Calculations on Ge$_{5}$Sb$_{3}$ (Pm$\bar{3}$m) with HSE06 hybrid DFT (remark: doubtful: the cell and its end members may not have kept one structure) yield a mixing energy relative to Sb and Ge in the R$\bar{3}$m structure of 86.58 meV/atom.
Calculations on Ge$_{7}$Sb (R3m) with DFT-LDA (remark: doubtful: it includes the strain energy of another functional's geometry) yield a mixing energy relative to Sb and Ge in the R$\bar{3}$m structure of 45.64 meV/atom.